Computed values

GGA-PBEsol predicts that Br3 Cl3 K2 Ru1 [R3m] has a calculated electronic band gap of 0.00 eV. HSE06@PBE gives stannite Ag2ZnSnS4 (biaxial ε∥ = +0.8%, (100) plane) a calculated electronic band gap of 1.20 eV.